According to DFT-r2SCAN, V2Rh5Ir (Amm2) has a resistivity times mean free path along worst axis of 10.9 ×10⁻¹⁶ Ω m².
According to r2SCAN+rVV10, SrAu2Bi4 (Cmmm) has a resistivity times mean free path along worst axis of 31.2 ×10⁻¹⁶ Ω m².